Calculated properties

bilayer of α-In2Se3-type In2Te3 (fourfold side up) on α-In2Se3-type In2Te3 (fourfold side down) in AbBcA CaBbC stacking, stacking listed bottom to top, anions in uppercase by r2SCAN+rVV10 (remark: not checked against measurements; a layer's own planes slip at some shifts, so it may keep its form only by symmetry) → ΔE relative to AbBcA BcAaB stacking 16.27 meV per unit cell, vdW gap d_vdW (atomic plane to atomic plane) 3.319 Å, rigid-layer shear mode frequency 10.1 cm-1, interlayer breathing mode of rigid layers 18.3 cm-1